The V_N–P complex in TaN (P-6m2, #187) (P coordinated by 6 Ta and 8 N) was studied in r2SCAN meta-GGA (remark: not checked against measurements; the small cell strains the interstitial, raising its energy), where its binding energy of interstitial P to the vacancy (positive if they attract, without zero-point energy) equals 9.11 eV and its binding energy of interstitial P to the vacancy (positive if they attract, with zero-point energy) equals 9.10 eV.